Re at the Σ13 symmetric tilt grain boundary of bcc Mo with boundary plane (431) and tilt axis [-111] (one solute atom per 1.01 nm²) was studied in RPBE (remark: only its sign in r2SCAN was checked against measurements), where its Rice-Wang embrittlement energy per solute atom, signed negative for embrittlers and positive for cohesion enhancers, solute at its lowest-energy site on either fracture surface equals 0.23 eV.